DFT results

## α-cristobalite SiO2(101) with 4.9 single silanols per nm², band of the rock of CH3 bonded to Al (mixed with the motion of the slab's own bonds; 3 modes per cell) at the reacting site after the step O-SiMe3* + AlMe3 → O-AlMe2* + SiMe4 (earlier: SiMe3(NMe2) binds at O-H and loses NMe2 as HNMe2), 1.6 nm² cell
rev-vdW-DF2 results
remark: not checked against measurements; the product may have lower forms; less sure, as it couples to atoms that were held
absolute IR intensity A per cell (E-field perpendicular to the surface): 8.9 km/mol

## Si(100)-(2×1), with one NH2 and one H on each dimer, and every NH2 on the same side of the row, band of the wag of NH2 bonded to Si (mixed with the bend of SiH bonded to three Si; the higher in wavenumber of 2 such; one mode per cell) at the reacting site after the step N-H* + SiMe3(NMe2) → N-SiMe3* + HNMe2, 1.2 nm² cell
r2SCAN+rVV10 results
remark: not checked against measurements; the product may have lower forms
absolute IR intensity A per cell (E-field perpendicular to the surface): 17 km/mol

## β-Si₃N₄(0001) functionalized with NH₂ at 6.0/nm² and NH at 6.0/nm², band of the Si-N stretch of NH2 bonded to Si (3 modes per cell) at the reacting site before the step N-H* + Mo(NtBu)2(NMe2)2 → N-Mo(NtBu)2(NMe2)* + HNMe2, supercell cross-section 1.5 nm²
rev-vdW-DF2 results
remark: not checked against measurements
absolute IR intensity A per cell (E-field perpendicular to the surface): 62 km/mol